Calculated properties

According to r²SCAN, PdAgKF6 (P3m1) has an E_form of -1.86 eV per atom. At the HSE06 level, CrOF (Pca2_1) shows a calculated band gap of 4.12 eV. At the r²SCAN level, Ca2HIO6 (P1) shows a volumetric mass density of 3.65 g cm⁻³, an energy relative to competing phases of 55 meV/atom and a cohesive energy of the solid of 4.21 eV per atom. At the r²SCAN+rVV10 level, BaV(PO4)2 (C2/m) shows a largest local moment of 0.79 Bohr magnetons, a saturation magnetization of 0.00 T and a FM stabilisation energy against the most favourable competing order of -2 meV per magnetic atom. At the r²SCAN+rVV10 level, MoNaO2 (R-3m) shows a net magnetic moment μ of 0.00 Bohr magnetons per atom. At the r²SCAN+rVV10 level, CoNiTlSe2 (I-4m2) shows a volumetric mass density of 7.99 g cm⁻³, an energy relative to competing phases of 56 meV/atom, a cohesive energy of the solid of 3.82 eV per atom and a total DOS at the Fermi energy of 0.43 per eV per atom. According to PBE, Sn2IrMg2 (Pn-3m) has a volumetric mass density of 6.63 g cm⁻³, an energy relative to competing phases of 172 meV/atom, a cohesive energy of the solid of 3.46 eV per atom and a total DOS at the Fermi energy of 0.79 per eV per atom. According to r²SCAN, Li9C4N11 (I-4) has a mean atomic volume of 12.3 Å3/atom. At the r²SCAN+D4 level, IrLi3Te6 (R-3m) shows a mean atomic volume of 26.3 Å3/atom. When SnO (P4/nmm) is measured, the band gap is 0.7 eV. According to HSE06, stannous oxide (SnO) (R-3) has a calculated band gap of 2.19 eV. At the DD-r²SCANH with spin-orbit coupling level, NaLa2C3O9F (P-6m2) shows a calculated band gap of 8.17 eV. According to r²SCAN+U, Co3Na4F12 (P-1) has a volumetric mass density of 3.59 g cm⁻³ and an energy relative to competing phases of 14 meV/atom.